We ran HSE12s+SOC on the (100) Ca₃Ag₂ surface [P4/mbm] (12.0 Å film) and found that its WF is 2.94 eV.
We ran GGA-PBEsol on the (110) RhNiCuZn surface [F4̄3m] (10.2 Å film) (remark: doubtful: the cells may be in different spin or electronic states, so their differences needn't come from the stated change) and found that its WF is 5.01 eV.
When the (110) ScCoCuIn surface [F4̄3m] (8.8 Å film) is calculated with GGA-PBEsol, the WF is 4.01 eV.
When the (100) Nb₂MoGa₂ surface [P4/mbm] (10.1 Å film) is calculated with GGA-PBEsol, the WF is 4.30 eV.
When the (100) surface of Ta4Cr [I4/m] (7.2 Å film) is calculated with r2SCAN+rVV10, the WF is 4.09 eV.
We ran HSE on the (100) HfPt₈ surface [I4/mmm] (12.6 Å film) and found that its WF is 5.22 eV.
We ran optB88-vdW on the (001) MoPt₂ surface [Immm] (16.5 Å film) and found that its WF is 5.70 eV.
We ran r²SCAN on the (101̄0) YPtSn surface [P6̄2m] (19.3 Å film) and found that its WF is 3.29 eV.